| Crystal | Space group | System | Theory | Remark | Result |
|---|---|---|---|---|---|
| CH3CC adsorbed at the Ni-terminated (100) face of δ-Ni2Si, with axes b < a < c | - | - | rev-vdW-DF2 | - | adsorbate net charge from Bader charge analysis -0.45 e; work function change upon adsorption at one adsorbate per 1.05 nm² -0.36 eV; largest harmonic frequency of the adsorbed species 3007 cm-1 |
| 3C-SiC | F-43m | Ba on C's site, charge +4, no free-carrier scattering, 1e20 defects/cm³ | PBEsol (partly with r2SCAN force constants) + T-matrix and Boltzmann transport | the same calculation in r2SCAN missed its lab check on dopants that give free carriers; the defect's scattering is probably a little low; from a small supercell, whose images affect the defect strongly | lattice thermal conductivity κL at 300 K including only the force-constant perturbation of the defect 186 W m-1 K-1 |
| CH4(ads) on bare β-phase Mo2N(001) | - | molecular adsorbate, areal density 0.69 nm⁻² | vdW-DF2 | the same calculation in r2SCAN+rVV10 missed its lab check; the surface is metastable, as it has a lower form | energy of adsorption, negative when adsorption is favorable -0.14 eV |
| S_Al defect in the topmost plane of the Al-terminated (110) surface of Al3Ti | - | - | RPBE on rescaled rev-vdW-DF2 geometries | the same calculation in rev-vdW-DF2 missed its lab check on pure metals; reference state: not fully relaxed | segregation energy relative to the equivalent site 5.4 Å below the surface (negative if this site is favored) -1.36 eV |
| monoclinic HfO2 | - | Fe incorporated on the Hf sublattice, spin-polarized, total moment 5 μB at charge state -1 and 4 μB at charge state -2 | r²SCAN | this method missed its lab check | (−/2−) CTL above the VBM 3.12 eV; (−/2−) CTL below the CBM 1.47 eV |
| reaction Ir(MeCp)(chd)* → Ir(cyclo[C(CH2)CHCHCHCH])(chd)* + H* on Ir(111) precovered with 1.2 (MeCp) per nm² | - | 1.61 nm² cell, chd: 1,3-cyclohexadiene | RPBE//rev-vdW-DF2 | the reactant is unbound in this method, so this means little | Ea from the adsorbed reactant 1.14 eV |
| (110) facet of CoAl, Al/Co-terminated, with adsorbed Al(CH3) | - | supercell area of 0.91 nm² | RPBE//rev-vdW-DF2 | not checked against measurements; a forced packing, past saturation | mean reaction energy per adsorbate for forming the adlayer from Al(s), CH4(g) and H2(g), at 9.9 nm⁻² 0.22 eV |
| wurtzite-structure AlN | - | relaxed lattice, no epitaxial constraint | r2SCAN+rVV10 | - | density (ρ) 3.281 g/cc; effective polar phonon frequency (⊥ c) 680 cm-1; effective polar phonon frequency parallel to c 623 cm-1 |
| amorphous InGaZnO_x (In/Ga/Zn molar ratio 3/1/2) | - | O atom (bonded to 3 In and 1 Zn; 3.09 Å from the defect) at interstitial H (charge -1; as H on metal; nearest metals Zn at 1.6 Å, Zn at 1.7 Å, Ga at 3.1 Å, In at 3.3 Å and In at 3.3 Å) | r²SCAN | such values missed their lab check; a learned potential made the glass; usually not the lowest form at this charge | ¹⁷O NMR quadrupolar coupling parameter C_Q -1.41 MHz; quadrupole asymmetry parameter η 0.41 |
| hydrogen–platinum neutral-atom pair in isolation | - | lowest state found, referenced to the free atoms | scalar-relativistic Hartree-Fock | not checked against measurements; lacks spin-orbit coupling, which matters here | interatomic potential at 1 Å 5.882 eV; interatomic potential at 1.1 Å 2.224 eV; interatomic potential at 1.2 Å 0.079 eV; interatomic potential at 1.3 Å -1.125 eV |
| vacuum-separated Hf0.5Zr0.5O2 (111) slab containing 2 cation planes and constructed from the nonpolar orthorhombic structure (space group Pbcn) | - | indexed with a = 4.9 Å, b = 5.7 Å, c = 5.2 Å, alternating Hf/Zr layers, no adsorbates | LDA on r2SCAN+rVV10 geometries | not checked against measurements; the film left that phase as it relaxed, and what it became depends on the search | surface excess energy per unit area relative to the parent crystal, averaged over both sides 1.340 J/m²; energy measured from that of the bulk P21/c monoclinic structure 1205.2 meV per cation; absolute vacuum-level difference between the two surfaces 0.01 eV |
| polar Pca2_1 Hf0.5Zr0.5O2(001) slab between the N faces of two TaN(111) electrodes shorted together | - | 8 cation planes thick, ordered alloy, rock-salt TaN strained to fit the film, abrupt single-domain model, polarization counted from cubic fluorite, polarity named as it started, planes counted from the interface that the polarization points away from | r2SCAN+rVV10 | not checked against measurements; the film didn't stay uniform, so its phase and any polarization are only the starting ones; an electrode reconstructed | mean net Bader charge on the cations of cation layer 1 2.63 e; mean net Bader charge on the cations of cation layer 2 2.67 e; mean net Bader charge on the cations of cation layer 3 2.67 e; mean net Bader charge on the cations of cation layer 4 2.67 e; mean net Bader charge on the cations of cation layer 5 2.67 e; mean net Bader charge on the cations of cation layer 6 2.67 e |